Simulation summary

| formula | symmetry | system | method | remark | result |
|---|---|---|---|---|---|
| gaseous [LiCl]2 | - | name: lithium chloride dimer | binary-encounter-Bethe (BEB) theory on Hartree-Fock orbitals with an ωB97M-V threshold | not checked against measurements | electron-impact TICS at 12 eV 0.273 Å²; electron-impact TICS at 15 eV 2.18 Å²; electron-impact TICS at 20 eV 4.86 Å²; electron-impact TICS at 30 eV 7.82 Å²; electron-impact TICS at 50 eV 9.79 Å²; electron-impact TICS at 70 eV 9.88 Å² |
| TiIrGe | Pnma | r2SCAN structure, axes b < a < c | r2SCAN+SOC + Boltzmann transport with a constant mean free path | the same calculation in r2SCAN missed its lab check | apparent carrier conc. n_Hall at 295 K (from magnitude of avg. RH) 5.04 ×10²² cm⁻³; carrier Hall mobility normalised to a mean free path of 1 nm at 295 K 0.676 cm² V⁻¹ s⁻¹ |